First-principles data

[r²SCAN+rVV10] cubic NaBr(100)/orthorhombic LaAsTe(101) interface: work of separation = 0.479 J m-2, minimum distance across the interface d_min = 3.13 Å, interfacial dipole energy = -0.0874 eV